Simulation summary

According to DFT-LDA, an antimony-for-niobium substitution (Sb(Nb)) in orthorhombic NbMoS4 (space group Pmma, No. 51) (on 1 of 4 sublattice sites) (remark: doubtful: it includes the strain energy of another functional's geometry) has a substitution energy of 5.45 eV.
At the PET-MAD-S 1.6 (machine-learned potential) level, Bi substituting for Te (6-fold site) in In2Te3 (space group R-3m) (1 in 21) (remark: doubtful: it includes the strain energy of another functional's geometry) shows a substitution energy of 1.06 eV.
At the SevenNet-l3i5 (machine-learned potential) level, a bromine-for-tellurium substitution (Br(Te)) in wurtzite MgTe ((0001)-oriented, in-plane biaxial strain of -0.5%, 1 of 18 sites doped) shows a substitution energy of -0.40 eV.
According to PET-OMAD-S (machine-learned potential), a zirconium-for-hafnium substitution (Zr(Hf)) in trigonal HfWCN (space group P3m1, No. 156) (on 1 of 9 sublattice sites) has a substitution energy of -0.01 eV.